amorphous InGaZnO4 of low density (4.75 g/cm³), O atom (neighbours Zn at 1.91 Å (which has 4 O), Zn at 1.96 Å (4 O), In at 2.09 Å (5 O)), defect-free, quenched sample 2, 1 eV broadening, energy scale calibrated to ZnO's measured peak by LAK with a full core hole on r²SCAN geometries (remark: such values missed their lab check; a learned potential made the glass) → oxygen K-edge XAS onset (0.25 Mb cross-section threshold) 531.23 eV, O K-edge XAS centroid (528–548 eV) 538.34 eV, E_peak (O K-edge XAS, peak 1 of 2) 534.5 eV, energy position of oxygen K-edge XANES peak 2 of 2 540.2 eV